DFT results

formula & symmetry & theory & remark & result \\
\hline
InAl3As2Sb2 & P3m1 & HSE03 & doubtful: the gap is so narrow that the bands may be inverted & harmonic mean of the directional hole effective masses 0.193 mₑ \\
Sc5AgSe6S2 & R3m & N12 & - & harmonic mean of the directional hole effective masses 1.673 mₑ; alloy formation enthalpy from the F-43m parent compounds Sc5AgS8 and Sc5AgSe8 3.263 meV per atom \\
SrTe3 & P-421m & r2SCAN+rVV10 & - & harmonic mean of the directional hole effective masses 0.785 mₑ; optical transition energy (median) 2.730 eV \\
yttrium(III) selenide & C2/c & GGA-PBEsol & - & harmonic mean of the directional hole effective masses 0.385 mₑ; Hill-averaged shear modulus GH 28.65 GPa; Hill Young's modulus EH 71.60 GPa; polycrystalline Poisson's ratio ν (Hill average) 0.250; polycrystalline P-wave velocity 4.155 km s⁻¹ \\